Calculated properties

InTlNa$_2$S$_4$ [P2/m] was studied in r²SCAN, where its mean Bader basin volume (Na) equals 9.4 Å³, its mean Bader basin volume (Tl) equals 19.1 Å³, its mean Bader basin volume (In) equals 15.2 Å³ and its mean Bader basin volume (S) equals 30.0 Å³. Within r²SCAN, TiSmO$_3$Cl [C2/m] is found to have a mean Bader basin volume (Sm) of 15.9 Å³, a mean Bader basin volume (Ti) of 7.0 Å³, a mean Bader basin volume (O) of 14.0 Å³ and a mean Bader basin volume (Cl) of 28.2 Å³. Within r2SCAN+rVV10, PdK$_2$Se$_2$ [Immm] is found to have a mean Bader basin volume (K) of 21.1 Å³, a mean Bader basin volume (Pd) of 22.9 Å³ and a mean Bader basin volume (Se) of 33.5 Å³. Within r²SCAN, Nb$_5$Si$_3$ [I4/mcm] is found to have a mean Bader basin volume (Nb) of 15.4 Å³ and a mean Bader basin volume (Si) of 17.3 Å³. ZnGaSn2 [P4/mmm] was studied in r²SCAN, where its mean Bader basin volume (Zn) equals 18.0 Å³, its mean Bader basin volume (Ga) equals 19.9 Å³ and its mean Bader basin volume (Sn) equals 25.1 Å³. Within r²SCAN, B11 AgZr is found to have a mean Bader basin volume (Zr) of 18.2 Å³ and a mean Bader basin volume (Ag) of 21.2 Å³. Within r²SCAN, InLaCa$_2$O [P4/mmm] is found to have a mean Bader basin volume (Ca) of 15.2 Å³, a mean Bader basin volume (La) of 25.4 Å³, a mean Bader basin volume (In) of 50.2 Å³ and a mean Bader basin volume (O) of 15.4 Å³. Within r2SCAN+U, MnO$_2$ [P4$_2$/m] is found to have a mean Bader basin volume (Mn) of 6.7 Å³ and a mean Bader basin volume (O) of 12.9 Å³. Within r²SCAN, Pt2Ga [Pnma] is found to have a mean Bader basin volume (Pt) of 17.4 Å³ and a mean Bader basin volume (Ga) of 9.9 Å³. CrK$_2$RbF$_8$ [P2/m] was studied in r2SCAN+U, where its mean Bader basin volume (Rb) equals 28.4 Å³, its mean Bader basin volume (K) equals 17.6 Å³, its mean Bader basin volume (Cr) equals 6.3 Å³ and its mean Bader basin volume (F) equals 15.5 Å³. Within r2SCAN+rVV10, SnSr$_2$S$_4$ [Pnma] is found to have a mean Bader basin volume (Sr) of 19.6 Å³, a mean Bader basin volume (Sn) of 18.9 Å³ and a mean Bader basin volume (S) of 37.7 Å³. rhombohedral C$_3$H$_9$In was studied in r2SCAN+rVV10, where its mean Bader basin volume (In) equals 19.6 Å³, its mean Bader basin volume (C) equals 13.6 Å³ and its mean Bader basin volume (H) equals 7.2 Å³.